{"formula": "ligand redistribution HfCl4(g) + Zn(C2H5)2(g) → Hf(C2H5)Cl3(g) + Zn(C2H5)Cl(g)", "xc": "ωB97M-V//ωB97X-D3(BJ)", "Eckart tunneling factor at the highest transition state (100 °C)": 1, "Eckart tunneling factor at the highest transition state (200 °C)": 1, "Eckart tunneling factor at the highest transition state (300 °C)": 1, "Eckart tunneling factor at the highest transition state (400 °C)": 1}
{"formula": "HF on clean α-Al2O3(0001)", "case": "coverage 0.73 per nm², reacted: split into F (on Al) and H (on O), 1 F-H bond opened", "xc": "r2SCAN+rVV10", "remark": "not checked against measurements", "reactive adsorption energy from the gas (negative if exothermic) [eV]": -2.45}
{"formula": "the reaction CCC* → C2* + C* on Mo(110)", "xc": "harmonic transition-state theory on optB88-vdW//rev-vdW-DF2", "remark": "the same calculation in rev-vdW-DF2 missed its lab check on barriers", "log10 of the forward rate constant in s⁻¹ (200 °C)": 3.9, "log10 of the forward rate constant in s⁻¹ (300 °C)": 5.6, "log10 of the forward rate constant in s⁻¹ (400 °C)": 6.7, "log10 of the backward rate constant in s⁻¹ (300 °C, per site at unit coverages)": -1.4}
{"formula": "freestanding (11-20)-oriented film of wurtzite GaN (P63mc, 10 cation layers thick)", "case": "1 HF(ads) per side per cell, cell area 29 Å²", "xc": "one-shot HSE06 on r2SCAN+rVV10 orbitals and geometries", "remark": "not checked against measurements", "surface energy (mean of both faces, relative to the crystal and free HF at 0 K) [J/m2]": 0.6, "energy relative to the bulk wurtzite (P63mc) phase and free HF at 0 K [meV per cation]": 108.8, "energy change from the bare film (per HF taken up, negative if favorable) [eV]": -2.259}
{"formula": "splitting of SiF3–CH3 (a cluster mimicking low-k organosilica) at the Si–C bond by OH⁻ under aqueous conditions", "case": "explicit solvation by 4 further H2O, 1 mol dm⁻³ etchant, associative mechanism as an alternative to the lowest route found", "xc": "ωB97M-V/C-PCM//B3LYP-D4", "remark": "this method missed its lab check", "Gibbs energy barrier at 25 °C (largest rise from the reactants or any minimum reached first) [kJ/mol]": 133.2}
{"formula": "amorphous mixed oxide of indium, gallium and zinc in the atomic proportions 5:1:6", "case": "In atom (bonded to 5 O at 2.05 to 2.25 Å), sample 2, generated by quenching, no defect introduced", "xc": "r2SCAN with semicore states", "remark": "such values missed their lab check, which had only other elements; a learned potential made the glass", "quadrupole coupling C_Q of ¹¹⁵In [MHz]": 178}
{"formula": "gallium arsenide", "sg": "F-43m", "case": "Mn on Ga's site at the Ga core of the 30° Shockley partial, Burgers vector 1/6⟨112⟩, line along ⟨110⟩, glide plane (111), core structure: glide set, with its core atoms paired along the line, one defect per 16.0 Å of line", "xc": "r2SCAN meta-GGA", "remark": "not checked against measurements", "transition level above the bulk valence band (0/-1, in the bulk) [eV]": 0.11}
{"formula": "the first transition state in the aqueous cleavage of the Si-Si bond of SiH(GeH3)(SiH3)-SiH3 (a cluster model of SiGe) by HF", "case": "3 further explicit waters, etchant at 1 mol/L, associative path; at this point: Si-F forms and 2 H transfers", "xc": "ωB97M-V/SMD//B3LYP-D4", "Si-Si Wiberg bond order (bond to the leaving group)": 0.98, "intrinsic atomic orbital charge on the central Si [e]": 0.39, "intrinsic atomic orbital charge on the leaving Si [e]": 0.35, "Si-F Wiberg bond order (forming bond)": 0.27}
{"formula": "Rh6Sn5B2", "sg": "P-62m", "case": "geometry optimized at the r²SCAN level", "xc": "r2SCAN with spin–orbit coupling", "ballistic conductance per area (across the (0001) plane) [×10¹⁵ S/m²]": 0.330, "ballistic conductance per area (across the (10-10) plane) [×10¹⁵ S/m²]": 0.298, "ballistic conductance per area (across the (11-20) plane) [×10¹⁵ S/m²]": 0.305, "ballistic conductance per area (across the (10-11) plane) [×10¹⁵ S/m²]": 0.311}
{"formula": "Ga-Zn-O in the amorphous phase (Ga:Zn at. ratio 5:1)", "case": "Zn atom (bonded to 4 O; 2.44 Å from the defect) at interstitial H (charge +1; as a hydroxyl; nearest metals Zn at 2.4 Å, Ga at 2.6 Å, Ga at 2.6 Å, Zn at 2.8 Å and Zn at 2.8 Å)", "xc": "HSE06 on r2SCAN geometries", "remark": "such values missed their lab check; a learned potential made the glass", "quadrupole coupling C_Q of ⁶⁷Zn [MHz]": 33.2}
{"formula": "TiN(001)/a-HfO2/a-SiO2/TiN(001) with 1.7 nm⁻² of excess O", "case": "added O atom (bonded to 6 Ti at 2.14 to 2.23 Å; 4.2 Å into the electrode from the electrode's outer plane against the amorphous HfO2) at O on N's site (4.2 Å into the electrode from the electrode's outer plane against the amorphous HfO2) in a stack", "xc": "PBEsol ΔSCF on r2SCAN geometries", "remark": "atoms' shifts narrowly missed their lab check; one small model of the interface", "core-level O 1s binding energy (from the Fermi level, calibrated to one measured line) [eV]": 531.57}
{"formula": "amorphous mixed oxide of indium, gallium and zinc in the atomic proportions 1:4:1", "case": "Ga atom (bonded to 4 O at 1.85 to 1.95 Å), sample 2, generated by quenching, no defect introduced", "xc": "HSE06 on r2SCAN geometries", "remark": "such values missed their lab check; a learned potential made the glass", "quadrupole coupling C_Q of ⁷¹Ga [MHz]": 20.4}
{"formula": "zinc orthostannate", "sg": "P4_122", "case": "Ca_Sn center", "xc": "r2SCAN meta-GGA", "distance from the Ca atom to its nearest neighbour, O (charge -1) [Å]": 2.25, "displacement of the Ca atom from the lattice site (charge -1) [Å]": 0.05, "distance from the Ca atom to its nearest neighbour, O (charge -2) [Å]": 2.23, "displacement of the Ca atom from the lattice site (charge -2) [Å]": 0.08}
{"formula": "substitutional Pb_Hf defect at the (010) 180° domain wall of Pca2_1 Hf0.5Zr0.5O2", "case": "Pbca-like wall with tetragonal mode reversed and polar layers in registry, layered cation order along c, q = 0, defect at (0, 0, 0) in the nonpolar parent cell, one defect per 53 Å² of wall, wall motion with O passing through the cation plane", "xc": "LDA on r2SCAN+rVV10 geometries", "remark": "not checked against measurements", "barrier for the wall to step through the defect (easier direction) [eV]": 0.818, "barrier for the wall to step through the defect (harder direction) [eV]": 0.847, "highest overall climb for the wall to pass the defect (easier direction) [eV]": 0.835, "highest overall climb for the wall to pass the defect (harder direction) [eV]": 0.847, "barrier for the same area of wall without the defect [eV]": 0.766}
{"formula": "monoclinic (P21/c) HfO2 with N on 1.56% of the anion sites and F on 1.56% of the anion sites", "case": "no applied stress or strain, modeled with a Hf32O62NF cell", "xc": "r2SCAN+rVV10", "remark": "not checked against measurements", "Hill bulk modulus [GPa]": 199, "Hill shear modulus [GPa]": 104}
{"formula": "amorphous InGaZnO4 of low density (5.53 g/cm³)", "case": "O atom (bonded to 1 In and 2 Ga; 3.31 Å from the defect) at an O vacancy holding two H (charge +2; as one H on metal and a hydroxyl; the missing O was bonded to 3 In and 1 Ga; nearest metals Ga at 1.9 Å, In at 2.3 Å, In at 2.4 Å, In at 2.6 Å and In at 3.5 Å)", "xc": "r2SCAN meta-GGA", "remark": "such values missed their lab check; a learned potential made the glass; includes a lasting rearrangement of the glass", "quadrupole coupling C_Q of ¹⁷O [MHz]": 4.42, "field-gradient asymmetry η": 0.38}
{"formula": "amorphous In-Ga oxide (In:Ga = 1:2)", "case": "In atom (neighbours O at 2.09, 2.11, 2.17 and 2.19 Å; H at 2.03 Å; nearest metal Ga at 2.90 Å; 1.8 Å from the defect) at an O vacancy holding one H (charge 0; as H on metal; the missing O was bonded to 2 In and 1 Ga; nearest metals In at 1.8 Å, Ga at 1.9 Å, In at 2.4 Å, Ga at 3.2 Å and Ga at 3.3 Å)", "xc": "r2SCAN meta-GGA", "remark": "not checked against measurements; a learned potential made the glass; it may ionize in a larger cell; this method's Ga and In couplings were 30 to 70% too small in two measured radicals; the isotropic part lacks core polarization; this form is never the stable one in HSE06", "isotropic ¹¹⁵In hyperfine coupling [MHz]": 581, "principal ¹¹⁵In hyperfine value (smallest in size) [MHz]": 545, "principal ¹¹⁵In hyperfine value (middle in size) [MHz]": 550, "principal ¹¹⁵In hyperfine value (largest in size) [MHz]": 649}
{"formula": "first transition state in the aqueous cleavage of the P-O bond of PO(OH)2-OSi(OH)3 (a cluster model of phosphosilicate glass) by F⁻", "case": "3 further explicit waters, etchant at 1 mol/L, associative path; at this point: P-F forms and H transfer", "xc": "ωB97M-V/SMD//B3LYP-D4", "P-O Wiberg bond order (bond to the leaving group)": 0.65, "intrinsic atomic orbital charge on the central P [e]": 2.23, "intrinsic atomic orbital charge on the leaving O [e]": -1.01, "P-F Wiberg bond order (forming bond)": 0.24}
{"formula": "the reaction CH3C(C)NCHC* → CH2C(C)NCHC* + H* on Ni(111)", "xc": "RPBE//rev-vdW-DF2", "remark": "not checked against measurements", "reaction energy (each species adsorbed separately) [eV]": 1.10}
{"formula": "amorphous mixed oxide of indium, gallium and zinc in the atomic proportions 3:1:2", "case": "O atom (bonded to 1 In, 1 Ga and 2 Zn; 2.37 Å from the defect) at an O vacancy (charge 0; the missing O was bonded to 3 In and 1 Zn; nearest metals Zn at 1.6 Å, In at 1.9 Å, In at 2.5 Å, In at 2.9 Å and In at 3.1 Å)", "xc": "HSE06 on r2SCAN geometries", "remark": "such values missed their lab check; a learned potential made the glass; it may ionize in a larger cell", "quadrupole coupling C_Q of ¹⁷O [MHz]": 2.67}
{"formula": "oxygen vacancy near the a-Al2O3/a-In3GaZn2O8 interface", "case": "1.4 Å into the amorphous Al2O3 from interface 2, total charge 0, reaction: the O vacancy + H2 → 2 H on its cations", "xc": "HISS", "remark": "one path at one site in one model; not checked against measurements", "reverse barrier [eV]": 2.51}
{"formula": "OH-covered wurtzite ZnO(0001) with 5.6 bridging OH groups per nm²", "case": "reaction O-H* + HfCl4 → O-HfCl3* + HCl (first ligand exchange), lateral cell area of 1.08 nm²", "xc": "HSE06-D3(BJ)//r2SCAN+rVV10", "remark": "not checked against measurements; the polar slab has an unscreened field", "reaction energy (from the separated reactants to the separated products) [eV]": -2.26, "reaction energy (from the separated reactants to the separated products, at the best site found) [eV]": -2.73}
{"formula": "a (100) superlattice of rutile TiO2 and SnO2", "case": "1 and 1 cation planes in turn, stress-free, space group Cmm2, the ideal rutile cell's axes", "xc": "DFT (PBEsol)", "remark": "the same calculation in PBEsol on the r2SCAN+rVV10 structure missed its lab check", "optical permittivity along a": 5.31, "optical permittivity along b": 5.31, "optical permittivity along c": 6.13}
{"formula": "bare RuAl(110)", "case": "surface Ru atom (bonded to 6 Al and 4 Ru, and to Si and I of the adsorbate; 0.3 Å above the adsorbate-free surface's top heavy atom) beside reacted SiI4 (split into ISi (on Ru) and 3 × I (on Ru)), coverage 1.00 per nm²", "xc": "PBEsol ΔSCF on r2SCAN+rVV10 geometries", "remark": "its lab check passed, but had no case like this; its calibration, in a metal, may not carry over; other products may be lower", "core-level Ru 3d5/2 binding energy (from the Fermi level, calibrated to one measured line) [eV]": 279.07}
{"formula": "O-deficient orthorhombic Pca2_1 Hf0.25Zr0.75O2 with uncompensated vacancies on 1.56% of the O sites", "case": "fully relaxed, one Zr24Hf8O63 SQS, uniform shift-across (SA) switching path through Pbcm, O passing through the cation planes", "xc": "DFT (PBEsol)", "remark": "not checked against measurements", "switching barrier [meV per formula unit]": 132.8, "energy of the reversed state relative to the start, with the dopants left in place [meV per formula unit]": 0.4, "spontaneous polarization (half the charge switched along c) [μC/cm²]": 65.7}
{"formula": "hydroxylated rutile SnO2(110), with 4.7 terminal OH and 4.7 bridging OH per nm²", "case": "full inhibitor layer of butanethiol (bound by BuSH + OH* → C4H9S* + H2O), in-plane cell area 1.29 nm², areal density of 3.1 molecules/nm²", "xc": "rev-vdW-DF2//r2SCAN+rVV10", "remark": "r2SCAN+rVV10 missed its lab check on layers' densities and losses; this layer may not form", "mean reaction energy per molecule [eV]": -0.22, "reaction energy of putting back the most weakly held molecule [eV]": -0.12}
{"formula": "silicon", "case": "V_Si-V_Si associate, charge -1, spin 1/2, about Cs symmetry, nucleus: Si with 3 Si at 2.37 to 2.44 Å, 4.36 Å from the atom with the most spin, mean of 2 alike", "xc": "HSE06 hybrid DFT", "remark": "the ground state is unsure; may not be the lowest state of this charge; may be spin-contaminated; not the lowest state that a search found", "net spin on the atom (in its Voronoi cell) [electrons]": 0.049, "net s spin on the atom (in its PAW sphere) [electrons]": 0.011, "net p spin on the atom (in its PAW sphere) [electrons]": 0.015, "net d spin on the atom (in its PAW sphere) [electrons]": -0.002}
{"formula": "tetragonal (P42/nmc) HfO2 with V on 6.25% of the cation sites and N on 3.12% of the anion sites", "case": "stress-free, one quasi-random Hf30V2O62N2 cell", "xc": "HSE06 hybrid DFT", "remark": "not checked against measurements; the tetragonal cell is distorted, and is tetragonal only on average", "mean optical permittivity": 4.60}
{"formula": "SiF2I2 on Si-terminated Mo3Si(110)", "xc": "rev-vdW-DF2", "remark": "this method missed its lab check on binding energies; some starts fell apart, so it may be short-lived", "harmonic free energy of adsorption at 10 Pa (200 °C) [eV]": -0.39, "harmonic free energy of adsorption at 10 Pa (300 °C) [eV]": -0.13, "harmonic free energy of adsorption at 10 Pa (400 °C) [eV]": 0.13}
{"formula": "surface-chlorinated monoclinic HfO2(-111) (Cl coverage: 9.2 atoms/nm²)", "case": "reaction Hf* + N2H4(g) → Hf(N2H4)* at a top Hf atom (originally bonded to 4 O and 3 Cl), A = 1.31 nm² per surface cell", "xc": "r2SCAN+rVV10", "remark": "not checked against measurements; includes the strain of a crowded layer; may include a rearrangement of the surface", "reaction energy of the ligand's uptake [eV]": -1.94}
{"formula": "gaseous IrCp(PH3)", "case": "name: (cyclopentadienyl)(phosphine)iridium", "xc": "ωB97X-D3(BJ)", "zero-point energy [eV]": 3.067}
{"formula": "hydroxylated MgO(111) surface (13.1 bridging OH per nm²) after adsorption of 6.6 HF per nm²", "case": "reaction HF(g) → HF(surface, split or whole), A = 0.92 nm² per surface cell", "xc": "rev-vdW-DF2//r2SCAN+rVV10", "remark": "not checked against measurements; a rebuilt layer, which a real surface needn't reach", "mean reaction energy (from zero up to this coverage) [eV]": -1.43, "mean reaction energy (from 4.4 per nm² up to this coverage) [eV]": -1.33}